Task: estimate the WC result for L12 Fe3Ga (-2.25% [111] uniaxial strain, lateral dimensions fixed).
Answer: theoretical VBM–CBM gap 0.00 eV

Task: estimate the hybrid DFT (HSE06) result for Ba3IrO6 [C2/m, no. 12] (biaxial ε∥ = -1.2%, (010) plane).
Answer: theoretical VBM–CBM gap 1.65 eV

Q: What does DFT (r2SCAN) give for Cd4Se2STe [P1] (P1 order with 60% unlike pairs)?
A: The ρ is 5.405 g/cm³, the mean nearest-neighbour (NN) spacing is 2.627 Å, the lattice parameter a is 8.357 Å, the b-axis length is 8.358 Å and the cell length c is 8.739 Å.

Task: estimate the DFT (r2SCAN) result for Pt4Ag2InGa [P4/mmm, no. 123] (biaxial ε∥ = -2%, (001) plane).
Answer: strain perpendicular to the (001) plane 2.784 %

Q: What does DFT (r2SCAN) give for CaPdAu [Imma, no. 74] (same cell size and shape as CaPdCu)?
A: The DOS near EF (about ±0.2 eV) is 0.251 states/eV per atom.

Task: estimate the DFT (PBEsol) result for Cu4Sn2Te5S [Cm, no. 8].
Answer: heat of formation -0.08 eV per atom

Task: estimate the DFT (LDA) result for AgZn5 [Cmmm, no. 65].
Answer: DOS near EF (about ±0.2 eV) 0.298 states/eV per atom

Task: estimate the DFT (PBEsol) result for Sc3Ga2Al3P8 [Cmm2].
Answer: theoretical VBM–CBM gap 0.77 eV